Simulation summary

dimerized (100) face of Si0.5Ge0.5 (2×1 reconstruction, every dimer atom singly H-terminated), reaction Ge-H* + SiCl4 → Ge-SiCl3* + HCl, 1.22 nm² cell / r²SCAN+rVV10 (remark: one random arrangement of the alloy; other bonds change too) / length of the new Si-Ge bond in the product 2.36 Å